Computed values

Crystal; Symmetry; Case; Theory; Result
Ir9Y2La; R-3m; 193Ir Mössbauer spectroscopy; DFT-r2SCAN; average isomer shift relative to Ir metal 0.93 mm/s
Ga3PdScY2Ge2; Amm2; -; DFT-r2SCAN; "reflectance dip wavelength 540 nm; reflectance at the dip 50 %"
SrAg3Cs4F12; Im-3m; -; DFT-r2SCAN; EFG V_zz (Sr) 0.00 ×10²¹ V/m²
ZrCs2Br4Cl2; C2/m; -; DFT-HSE06; "calculated min. direct gap 4.00 eV; calculated fundamental gap including spin–orbit effects 3.94 eV"
Cu4Mg3Ge4; Immm; -; DFT-r2SCAN; "plasma frequency 5.01 eV; Fermi velocity v_F (rms) 7.36 ×10⁵ m/s; ρ_0 × λ 15.1 ×10⁻¹⁶ Ω m²; ω_p,min 4.06 eV; maximum Drude plasma frequency 6.18 eV; ρ_0λ along the best axis 10.7 ×10⁻¹⁶ Ω m²"
ZrCoPtZn; F-43m; -; DFT-r2SCAN; "average volume of zirconium atoms by Bader partitioning 12.5 Å3; average volume of cobalt atoms by Bader partitioning 14.2 Å3; average volume of platinum atoms by Bader partitioning 22.4 Å3; average volume of zinc atoms by Bader partitioning 12.5 Å3"
IrRhB; P21/m; -; DFT-r2SCAN; "partial DOS of Rh 4d states at E_F per eV and Rh atom 0.89; partial DOS of Ir 5d states at E_F per eV and Ir atom 0.63; partial DOS of B 2p states at E_F per eV and B atom 0.090"
Mo3LiCsO10; Pnma; -; r2SCAN shifted to the HSE06 gap; "direct absorption onset at α = 1 μm⁻¹ 4.39 eV; calculated onset energy in excess of the band gap E_g 0.22 eV; direct absorption onset at α = 10 μm⁻¹ 4.61 eV; α_dir(589 nm) 0.00 per μm; ideal solar cell efficiency for a 0.5 μm thick absorber with direct absorption only 0.0 %"